Simulation summary

1. gaseous PdCl2(tmeda), name: dichloro(tetramethylethylenediamine)palladium: binary-encounter-Bethe (BEB) theory on G0W0 levels//ωB97X-D3(BJ) (remark: not checked against measurements) peak total electron-impact ionization cross section 36.8 Å², electron energy at the peak of the ionization cross section 73 eV
2. gaseous dmap, name: 1-dimethylamino-2-propoxyl radical: binary-encounter-Bethe (BEB) theory on G0W0 levels//ωB97X-D3(BJ) (remark: this method missed its lab check) peak total electron-impact ionization cross section 18.5 Å²
3. gaseous SnOI2, name: diiodooxotin: binary-encounter-Bethe (BEB) theory on Hartree-Fock orbitals with an ωB97M-V threshold (remark: this method missed its lab check) peak total electron-impact ionization cross section 14.4 Å²
4. gaseous B2Br4, name: diboron tetrabromide: binary-encounter-Bethe (BEB) theory on Hartree-Fock orbitals with an ωB97M-V threshold (remark: this method missed its lab check) peak total electron-impact ionization cross section 18.3 Å²
5. gaseous Al(C5Me5), name: (pentamethylcyclopentadienyl)aluminium: binary-encounter-Bethe (BEB) theory on Hartree-Fock orbitals with an ωB97M-V threshold (remark: this method missed its lab check) peak total electron-impact ionization cross section 27.0 Å²
6. gaseous Sb(SiMe3)Cl2, name: dichloro(trimethylsilyl)antimony: binary-encounter-Bethe (BEB) theory on G0W0 levels//ωB97X-D3(BJ) (remark: this method missed its lab check) peak total electron-impact ionization cross section 25.0 Å²
7. gaseous YBr2, name: yttrium dibromide: binary-encounter-Bethe (BEB) theory on G0W0 levels//ωB97X-D3(BJ) (remark: not checked against measurements) peak total electron-impact ionization cross section 14.2 Å², electron energy at the peak of the ionization cross section 56 eV
8. gaseous InMe2Br, name: bromodimethylindium: binary-encounter-Bethe (BEB) theory on G0W0 levels//ωB97X-D3(BJ) (remark: this method missed its lab check) peak total electron-impact ionization cross section 15.4 Å²
9. gaseous TiOF2, name: difluorooxotitanium: binary-encounter-Bethe (BEB) theory on G0W0 levels//ωB97X-D3(BJ) (remark: not checked against measurements) peak total electron-impact ionization cross section 7.24 Å², electron energy at the peak of the ionization cross section 108 eV
10. gaseous BeCl, name: beryllium monochloride: binary-encounter-Bethe (BEB) theory on G0W0 levels//ωB97X-D3(BJ) (remark: this method missed its lab check) peak total electron-impact ionization cross section 5.57 Å²
11. gaseous CaI, name: calcium monoiodide: binary-encounter-Bethe (BEB) theory on Hartree-Fock orbitals with an ωB97M-V threshold (remark: this method missed its lab check) peak total electron-impact ionization cross section 11.2 Å²
12. gaseous SnF4(NH3), name: amminetetrafluorotin: binary-encounter-Bethe (BEB) theory on Hartree-Fock orbitals with an ωB97M-V threshold (remark: this method missed its lab check) peak total electron-impact ionization cross section 9.01 Å²